{"compound": "BaBOF3", "space_group": "P21/c", "method": "r²SCAN", "percent change of axes for 1 percent of volume (a)": 0.42, "percent change of axes for 1 percent of volume (b)": 0.60, "percent change of axes for 1 percent of volume (c)": -0.02}
{"compound": "NaTmGeO4", "space_group": "Pnma", "method": "r²SCAN", "remark": "4f levels left out", "energy above hull [meV/atom]": 0.0, "density [g/cm³]": 5.83}